- MnAl (P4/mmm), spins parallel: DFT-HSE06 theoretical E_gap 0.00 eV
- Ga₃ZnLa (I-4m2): AM05 theoretical E_gap 0.00 eV
- CdI2-type iron(II) bromide, 120° spin spiral: r²SCAN+rVV10 electronic DOS in a window of about ±0.4 eV centered on the Fermi energy 0.874 states/eV per atom, maximum local spin moment 3.543 Bohr magnetons, energy difference E − E(ferromagnetic start) 97.04 meV per Fe atom; vs experiment: FeBr2 (hexagonal, P-3m1): ordered moment 4.4 μB (for Fe, neutron diffraction)
- Bi₂Sc₂TeSe (P4mm): MS1 theoretical E_gap 0.00 eV